compound  space group  functional  remark  energy of mixing from AlN and ScN in the P63mc structure [meV/atom]
AlScN2  Cm  LDA  doubtful: it includes the strain energy of another functional's geometry  119.5